Calculated properties

[PBEsol] ZnTe (F-43m), C on Te's site, charge -2: onsite force constant Φ_ii of the carbon atom along any direction = 14.7 eV/Å²